{"compound": "reaction of HF with Ga(OH)2(H2O)–PH2 (model compound for GaP) that cleaves the Ga–P linkage in aqueous solution", "system": "4 additional explicit water molecules, 1 M etchant, pathway in which the metal first binds the incoming group", "method": "ωB97M-V/SMD//B3LYP-D4", "remark": "this method missed its lab check; includes the metal's uptake of water; the metal may hold too few waters", "electronic energy of the first intermediate relative to the separated reactants (with the bond whole and no new group other than water on the metal) [kJ/mol]": -50.2}